First-principles data

Within PBEsol, F1 Hf1 N1 in F$\bar{4}$3m, No. 216 is found to have a m$_{e}$* of 1.07 mₑ.

Within PBE, ordered AlP$_{0.875}$As$_{0.125}$ in R3m, No. 160 (-1.5% biaxial strain in the (0001) plane) is found to have a m$_{e}$* of 0.33 mₑ.

B1 O4 V1 in I$\bar{4}$, No. 82 (-0.8% uniaxial strain along [110]) was studied in r2SCAN, where its m$_{e}$* equals 2.77 mₑ.

ordered Mg$_{0.25}$Zn$_{0.75}$O in R3m, No. 160 (-3% uniaxial strain along [1-100], other dimensions held) was studied in PBEsol, where its m$_{e}$* equals 0.19 mₑ.

Within PBEsol, Ag1 Cl2 Li1 in R3m, No. 160 is found to have a m$_{e}$* of 0.39 mₑ.

Mg1 Se4 Sn1 Zn1 in I$\bar{4}$, No. 82 (+2.25% shear strain between [001] and [100]) was studied in PBEsol, where its m$_{e}$* equals 0.16 mₑ.

Within PBEsol, Au3AsSe3 in R3c is found to have a m$_{e}$* of 0.21 mₑ.

ordered Sc$_{0.125}$Al$_{0.875}$N in Cm, No. 8 was studied in LDA, where its m$_{e}$* equals 0.34 mₑ.

Sc2GaAlO6 in R3 (at 10 GPa) was studied in PBE (remark: doubtful), where its m$_{e}$* equals 3.04 mₑ.

Na3 O4 P1 in I$\bar{4}$2m, No. 121 was studied in RPBE+U, where its m$_{e}$* equals 0.51 mₑ.

Within GFN1-xTB (tight binding), TiO2-II in Pbcn (-3% biaxial strain in the (010) plane) (remark: doubtful) is found to have a m$_{e}$* of 3.83 mₑ. As measured, unstrained TiO2 (anatase, I41/amd) has an electron mass of 1 m_e (approximate).

Al2 In1 N3 in P$\bar{3}$m1, No. 164 was studied in PBE, where its m$_{e}$* equals 0.35 mₑ.

Within LAK, M'-LuTaO$_{4}$ in P2/c, No. 13 (+3% biaxial strain in the (001) plane) is found to have a m$_{e}$* of 3.53 mₑ.

Li2 S4 Sn1 Sr1 in I$\bar{4}$2m, No. 121 (at 1 GPa) was studied in r2SCAN, where its m$_{e}$* equals 0.69 mₑ.

Within r2SCAN, GaAlO3 in R3c (-1% biaxial strain in the (0001) plane) is found to have a m$_{e}$* of 0.37 mₑ.

rutile-type CaBr$_{2}$ (-2% uniaxial strain along [110]) was studied in rSCAN, where its m$_{e}$* equals 0.72 mₑ.